First-principles data

compound & symmetry & system & theory & remark & mean distance to the nearest neighbour [Å] & distance between the film's outermost nuclei [Å] & shortest distance between two atoms [Å] \\
\hline
ZrTi2N3 & Immm & (001) surface, 13.9 Å film & GGA-PBE & - & 2.115 & 12.34 & 2.021 \\
wurtzite cadmium(II) selenide(10$\bar{1}$0) slab & - & 18.6 Å thick layer & GGA-PBEsol & - & 2.603 & 16.61 & 2.517 \\
Hf$_2$TiC$_3$(10$\bar{1}$0) slab & #164 & 11.1 Å thick layer & r²SCAN & - & 2.144 & 9.879 & 2.029 \\
Cu$_3$In$_2$AlO$_6$(100) slab & #12 & 7.1 Å thick layer & GGA-PBE & - & 1.867 & 6.468 & 1.809 \\
WNbSi4 & I41/amd & (001) surface, 12.0 Å film & GGA-PBEsol & - & 2.556 & 10.34 & 2.521 \\
cubic tantalum(IV) carbide(001) slab & - & 9.0 Å thick layer & GGA-PBE & - & 2.139 & 6.824 & 2.052 \\
RuNi$_3$(100) slab & #59 & 8.2 Å thick layer & GGA-PBEsol & - & 2.458 & 6.099 & 2.436 \\
Ca$_2$P(11$\bar{2}$0) slab & #166 & 6.2 Å thick layer & GGA-PBE & - & 2.748 & 4.301 & 2.707 \\
SrPd$_2$BiP(110) slab & #107 & 8.9 Å thick layer & r²SCAN & doubtful: the cells may differ in a second way, such as a distortion that only some of them made, so their differences needn't come from the stated change & 2.549 & 7.652 & 2.312 \\
MnFe$_3$(010) slab & #65 & 7.9 Å thick layer & GGA-PBEsol & doubtful & 2.366 & 5.990 & 2.253 \\
CdTaVO$_6$(010) slab & #8 & 7.4 Å thick layer & GGA-PBEsol & - & 1.827 & 6.217 & 1.627 \\
dirhodium trisulfide(0001) slab & #167 & 10.6 Å thick layer & GGA-PBE & - & 2.297 & 9.241 & 2.207 \\